DFT results

Au4GeSb3 in Pm-3m, neutral Ge-on-Au antisite (next to 6 Sb), 32-atom cell, from the pure elements; hybrid DFT (HSE06) (remark: doubtful: it includes the strain energy of another functional's geometry); energy of formation 0.23 eV
Mg₄In₄Sn in I4/mmm, neutral tin self-interstitial (Snᵢ), 27-atom supercell, elemental reference states; DFT (r2SCAN); energy of formation 2.18 eV
ordered CdS₀.₂₅Se₀.₇₅ in Amm2, neutral selenium-on-sulfur antisite (Se_S), 32-atom supercell, elemental reference states; DFT (r2SCAN); energy of formation 0.08 eV
NbW₂MoCo₈ in P3m1, neutral tungsten vacancy (V_W) (next to 12 Co, 1 Mo and 3 W), 36-atom supercell, elemental reference states; DFT (r2SCAN) (remark: doubtful: the cells may be in different spin or electronic states, so their differences needn't come from the stated change); energy of formation -1.01 eV
Y6CoI10 in P-1, neutral Y-on-I antisite (site 3 of 5), 34-atom cell, from the pure elements; PET-OMat-S+D3(BJ) (machine-learned potential); energy of formation 4.45 eV
Y₁₀In₃Te₃ in P6̄2m, neutral indium-on-yttrium antisite (In_Y) (next to 2 In, 3 Te and 10 Y), 32-atom supercell, elemental reference states; SG4 (remark: doubtful: it includes the strain energy of another functional's geometry); energy of formation 1.13 eV
ordered Cd₀.₃₇₅Zn₀.₆₂₅S₀.₆₂₅Se₀.₃₇₅ in Cm, neutral interstitial copper atom (Cuᵢ), 32-atom supercell, elemental reference states; r²SCAN+D3(BJ)-ATM; energy of formation 2.67 eV
CuTi₄InSe₈ in I4̄m2, neutral selenium vacancy (V_Se) (next to 1 Cu and 3 Ti), 28-atom supercell, elemental reference states; DFT-PBEsol; energy of formation 3.36 eV
ordered In₀.₁₂₅Ga₀.₈₇₅Te₀.₃₇₅Se₀.₆₂₅ in P3m1, neutral tellurium vacancy (V_Te) (site 3 of 3), 48-atom supercell, elemental reference states; r²SCAN+D3(BJ); energy of formation 0.68 eV
CaPt₂Ga₂ in P4/nmm, neutral platinum-on-calcium antisite (Pt_Ca), 30-atom supercell, elemental reference states; rMS-RPBEl (remark: doubtful: it includes the strain energy of another functional's geometry); energy of formation 3.02 eV
Sc₄Ga₃Ge in Pmm2, neutral scandium vacancy (V_Sc) (next to 5 Ga and 2 Ge), 32-atom supercell, elemental reference states; MACE-MPA-0 (machine-learned potential); energy of formation 2.67 eV
Ca₅Ir₂Bi in Fmmm, neutral iridium vacancy (V_Ir), 32-atom supercell, elemental reference states; N12 (remark: doubtful: it includes the strain energy of another functional's geometry); energy of formation 0.57 eV
Hf5AlSn2 in C2/c, neutral Hf vacancy (6-fold site), 32-atom cell, from the pure elements; DFT-PBEsol; energy of formation 2.20 eV
Mg₂Cd₄SeTe₅ in Pmm2, neutral tellurium vacancy (V_Te) (site 2 of 5), 24-atom supercell, elemental reference states; DFT (r2SCAN); energy of formation 3.19 eV
Sr₂RhZn in R3m, neutral zinc vacancy (V_Zn), 28-atom supercell, elemental reference states; hybrid DFT (HSE06) (remark: doubtful: it includes the strain energy of another functional's geometry); energy of formation 1.32 eV
SnGe₂Si₄ in Imm2, neutral germanium-on-tin antisite (Ge_Sn) (next to 2 Ge and 2 Si), 28-atom supercell, elemental reference states; PET-OMAD-S (machine-learned potential); energy of formation -0.28 eV
Ba₂CaPd₃Bi₄ in P4̄m2, neutral barium vacancy (V_Ba), 30-atom supercell, elemental reference states; DFT (LDA) (remark: doubtful: it includes the strain energy of another functional's geometry); energy of formation 4.30 eV
ordered Hf₀.₅Zr₀.₅Ni₂ in F4̄3m, neutral zirconium vacancy (V_Zr), 24-atom supercell, elemental reference states; optB86b-vdW (remark: doubtful: it includes the strain energy of another functional's geometry); energy of formation 0.91 eV
In₃Ga₃As₄Sb₂ in Pm, neutral arsenic vacancy (V_As) (site 3 of 4), 24-atom supercell, elemental reference states; MACE-MPA-0+D3(BJ) (machine-learned potential); energy of formation 1.24 eV
ordered Mg₀.₂₅Zn₀.₇₅S₀.₈₇₅Se₀.₁₂₅ in Cm, neutral sulfur vacancy (V_S) (site 4 of 7), 32-atom supercell, elemental reference states; vdW-DF3-opt2 (remark: doubtful: it includes the strain energy of another functional's geometry); energy of formation 3.93 eV
RbH₄VO₂F₄ in C2/c, neutral oxygen vacancy (Vac_O), 24-atom supercell, elemental reference states; DFT (r2SCAN); energy of formation 3.93 eV
Ti₆GaSi in P6̄m2, neutral titanium vacancy (V_Ti) (site 2 of 2), 24-atom supercell, elemental reference states; hybrid DFT (HSE06) (remark: doubtful: it includes the strain energy of another functional's geometry); energy of formation 1.97 eV
Zr₃SnTe₈ in P6₃mc, neutral tellurium vacancy (V_Te) (site 4 of 4), 24-atom supercell, elemental reference states; MS-B86bl (remark: doubtful: it includes the strain energy of another functional's geometry); energy of formation 1.31 eV
Zr5Sn3S in P63/mcm, neutral Zr vacancy (17-fold site), 36-atom cell, from the pure elements; DFT (r2SCAN); energy of formation 2.39 eV